DFT results

We ran DFT-HSE06 on a pair made of a vacant hafnium site and tungsten incorporated on the hafnium sublattice in monoclinic HfO2 (net spin 0 μB at charge 0 and 1 μB at charge -1) (remark: one charge is never the lowest (negative U); such values missed their lab check) and found that its relaxation energy (charge -1, from the geometry of charge 0) is 3.11 eV.
When interstitial Zr in monoclinic ZrO2 (P21/c) (net spin 0 μB at charge +2 and 1 μB at charge +1) is calculated with DFT-HSE06 (remark: a lower electronic state was found; such values missed their lab check), the relaxation energy (charge +2, from the geometry of charge +1) is 0.73 eV, the Huang Rhys factor (charge +2, from the geometry of charge +1) is 17, the effective phonon energy (charge +2, along the +2/+1 configuration coordinate) is 34 meV, the relaxation energy (charge +1, from the geometry of charge +2) is 0.70 eV, the Huang Rhys factor (charge +1, from the geometry of charge +2) is 16 and the effective phonon energy (charge +1, along the +2/+1 configuration coordinate) is 34 meV.
When potassium incorporated on the boron sublattice in c-BP is calculated with DD-RSH-CAM (remark: not converged with the cell's size; unreliable, as a larger cell changes the relaxation energy greatly), the relaxation energy (electron capture at charge +1) is 0.09 eV and the mean phonon energy (electron capture at charge +1) is 70 meV.
When a pair made of an interstitial hydrogen atom and oxygen incorporated on the nitrogen sublattice in wurtzite AlN (net spin 0 μB at charge +2 and 1 μB at charge +1, in a metastable form at charge +2) is calculated with DD-r2SCAN (remark: one charge is never the lowest (negative U); the pair isn't bound at some charges; from an extrapolated curve; such values missed their lab check), the relaxation energy (charge +1, from the geometry of charge +2) is 2.93 eV.
When Al on Si's site next to Zr on Si's site in α-quartz SiO2 (P3221) (net spin 2 μB at charge +1 and 1 μB at charge 0, in a metastable form at charge 0) is calculated with DD-r2SCAN (remark: it has rearranged away from the named sites; the same atoms are lower as another defect; such values missed their lab check), the relaxation energy (charge +1, from the geometry of charge 0) is 1.76 eV and the relaxation energy (charge 0, from the geometry of charge +1) is 2.69 eV.
We ran DFT-r2SCAN on vanadium incorporated on the lanthanum sublattice in hexagonal La2O3 (P-3m1, #164) (net spin 0 μB at charge +2 and 1 μB at charge +1) (remark: such values missed their lab check) and found that its relaxation energy (charge +2, from the geometry of charge +1) is 1.23 eV, its Huang Rhys factor (charge +2, from the geometry of charge +1) is 34, its effective phonon energy (charge +2, along the +2/+1 configuration coordinate) is 32 meV, its relaxation energy (charge +1, from the geometry of charge +2) is 1.25 eV, its Huang Rhys factor (charge +1, from the geometry of charge +2) is 35 and its effective phonon energy (charge +1, along the +2/+1 configuration coordinate) is 31 meV.
When P on Si's site next to a vacancy of C in 4H-SiC (P63mc) (on the quasi-cubic site of C and the quasi-cubic site of Si, net spin 0 μB at charge +1 and 1 μB at charge 0, in a metastable form at charge +1) is calculated with DD-r2SCAN (remark: such values missed their lab check), the relaxation energy (charge +1, from the geometry of charge 0) is 0.55 eV, the Huang Rhys factor (charge +1, from the geometry of charge 0) is 13, the effective phonon energy (charge +1, along the +1/0 configuration coordinate) is 37 meV, the relaxation energy (charge 0, from the geometry of charge +1) is 0.53 eV, the Huang Rhys factor (charge 0, from the geometry of charge +1) is 12 and the effective phonon energy (charge 0, along the +1/0 configuration coordinate) is 39 meV.
When a pair made of a vacant arsenic site and silicon incorporated on the arsenic sublattice in zinc-blende GaAs (F-43m, #216) (net spin 1 μB at charge +1 and 0 μB at charge 0) is calculated with HISS (remark: one charge is never the lowest (negative U); such values missed their lab check), the relaxation energy (charge 0, from the geometry of charge +1) is 0.61 eV.
When aluminum incorporated on the boron sublattice in h-BN (P6_3/mmc, #194) (net spin 1 μB at charge -1 and 0 μB at charge -2) is calculated with HISS (remark: one charge is never the lowest (negative U); such values missed their lab check), the relaxation energy (charge -1, from the geometry of charge -2) is 1.20 eV, the Huang Rhys factor (charge -1, from the geometry of charge -2) is 25, the effective phonon energy (charge -1, along the -1/-2 configuration coordinate) is 45 meV, the relaxation energy (charge -2, from the geometry of charge -1) is 1.12 eV, the Huang Rhys factor (charge -2, from the geometry of charge -1) is 20 and the effective phonon energy (charge -2, along the -1/-2 configuration coordinate) is 50 meV.
When palladium incorporated on the gallium sublattice in β-Ga2O3 (on the Ga site with 6 O neighbours at a mean 2.00 Å, net spin 1 μB at charge 0 and 2 μB at charge -1) is calculated with DFT-HSE06 (remark: such values missed their lab check), the relaxation energy (charge 0, from the geometry of charge -1) is 1.23 eV, the Huang Rhys factor (charge 0, from the geometry of charge -1) is 23, the effective phonon energy (charge 0, along the 0/-1 configuration coordinate) is 48 meV, the relaxation energy (charge -1, from the geometry of charge 0) is 1.31 eV, the Huang Rhys factor (charge -1, from the geometry of charge 0) is 27 and the effective phonon energy (charge -1, along the 0/-1 configuration coordinate) is 43 meV.
When a pair made of an interstitial fluorine atom and substitutional antimony in diamond cubic Si (Fd-3m, #227) (net spin 0 μB at charge +2 and 1 μB at charge +1) is calculated with DD-r2SCAN (remark: one charge is never the lowest (negative U); the pair isn't bound at some charges; such values missed their lab check), the relaxation energy (charge +2, from the geometry of charge +1) is 0.23 eV, the Huang Rhys factor (charge +2, from the geometry of charge +1) is 8.2, the effective phonon energy (charge +2, along the +2/+1 configuration coordinate) is 28 meV, the effective phonon energy (charge +1, along the +2/+1 configuration coordinate) is 15 meV and the emission width at 0 K (hole capture at charge +1) is 0.20 eV.
We ran DD-r2SCAN on a pair made of an interstitial hydrogen atom and germanium incorporated on the silicon sublattice in β-Si3N4 (net spin 1 μB at charge 0 and 0 μB at charge -1) (remark: it has rearranged away from the named sites; one charge is never the lowest (negative U); such values missed their lab check) and found that its relaxation energy (charge 0, from the geometry of charge -1) is 1.09 eV, its Huang Rhys factor (charge 0, from the geometry of charge -1) is 27, its effective phonon energy (charge 0, along the 0/-1 configuration coordinate) is 35 meV, its relaxation energy (charge -1, from the geometry of charge 0) is 1.22 eV, its Huang Rhys factor (charge -1, from the geometry of charge 0) is 30 and its effective phonon energy (charge -1, along the 0/-1 configuration coordinate) is 35 meV.